Calculations on ScSbCr2O6 (R3, #146) with r2SCAN (remark: not the ground state) yield a density of 5.480 g/cc, a mean nearest-neighbor separation of 2.023 angstrom, a unit-cell parameter a of 5.340 angstrom, a lattice parameter c of 13.50 angstrom and an average of the 6 shortest interatomic distances from the Cr site of 1.999 angstrom.
With PBEsol, we obtain for the tantalum niobium boride Ta2NbB4 (Immm, #71) (lattice parameters set to Ta2VB4 values) a DOS near EF (about ±0.2 eV) of 0.256 states/eV per atom.
Calculations on Ag2HgGeS2Se2 (Fmm2, #42) with PBEsol yield a polycrystalline shear modulus in the Voigt-Reuss-Hill approximation of 15.79 GPa, a Hill-averaged Young's modulus of 43.55 GPa, a VRH Poisson's ratio of 0.379, a longitudinal wave speed cL in a polycrystal of 3.635 km s⁻¹, a transverse sound velocity vt of the polycrystalline aggregate of 1.605 km s⁻¹ and a Debye temperature from elastic constants of 186.8 K.
Calculations on the lithium copper rhodium sulfide Li2CuRh3S6 (R-3, #148) with r2SCAN yield a formation energy of -0.79 eV/atom.
With PBEsol, we obtain for the magnesium zinc oxide Mg2ZnO3 (I4/mmm, #139) (ε_[110] = +2.4%, uniaxial) (remark: without LO-TO splitting) a maximum zone-center phonon frequency (no LO-TO splitting) of 560 cm-1.
Calculations on ordered In0.5Al1.5NP (Cm, #8) (lattice parameters set to InAl3N2As2 values) with optB88-vdW yield a DOS near EF (about ±0.2 eV) of 0.061 states/eV per atom.
Calculations on In3PAsSb (P3m1, #156) with r²SCAN+SOC yield an atomic volume of 29.7 Å³ per atom.
With LDA, we obtain for the Pd-Ga-Sn compound PdGaSn (F-43m, #216) (lattice parameters set to PdAlSn values) a calculated band gap Eg of 0.00 eV.